crystal & space group & case & functional & energy relative to the unstrained structure [meV atom⁻¹] & average of the two in-plane principal stresses (tension taken as positive) [GPa] \\
\hline
HfZrO4 (hafnium zirconium oxide) & P-4m2 & +2.4% biaxial strain parallel to (100) & PET-MAD-S 1.6 (machine-learned potential) & 11.17 & 6.172 \\